Computed values

compound  symmetry  case  functional  remark  result
InGaBAs3  P3m1  -  DFT (PBE)  -  elastic constant C33 158.3 GPa; elastic constant C44 34.67 GPa
ScBi2TiO6  R3  -  SevenNet-l3i5 (machine-learned potential)  -  volume 13.4 Å³/atom
WS2  P63/mmc  -3% biaxial strain in (0001), no Poisson relaxation  PET-OMat-S+D3(BJ) (machine-learned potential)  -  energy relative to the unstrained cell 29.74 meV/atom; mean in-plane stress, positive in tension -9.643 GPa
KCaI3  P4/mbm  keeping the KSrI3 lattice  PW91  -  theoretical smallest direct gap 3.621 eV
GeTiO4  P63mc  -  DFT (PBEsol)  -  lowest optical phonon at the zone centre (negative if imaginary) -50.23 cm⁻¹; mean electronic relative permittivity 2.652; long-wavelength refractive index (mean over directions) 1.628; birefringence (extraordinary less ordinary index) 0.003
cubic SrHfO3  Pm-3m  -0.8% uniaxial strain along [110]  DFT (PBE)  -  energy relative to the unstrained cell 0.713 meV/atom; uniaxial stress, positive in tension -1.852 GPa
ordered AlP0.8As0.2  I-4  -  GFN1-xTB (tight binding)  -  bulk modulus 70 GPa
cubic Laves phase HfMo2  -  -  MACE-MPA-0 (machine-learned potential)  -  lowest optical phonon at the zone centre (negative if imaginary) 101.9 cm⁻¹
Sb8Se6Te5S  -  nanosheet, +3% equibiaxial in-plane strain  DFT (PBE)  doubtful  ionization energy 4.69 eV
fluorite-type CoSi2  Fm-3m  -  DFT (r2SCAN)  without LO-TO splitting  top optical phonon 348 cm-1
ordered W0.75Mo0.25O3  Amm2  uniaxial strain ε = -1.2% along [010]  DFT (PBE)  -  mean electron mass 0.24 m_e
YGa3  Pm-3m  -  DFT (PBEsol)  -  bulk modulus 76 GPa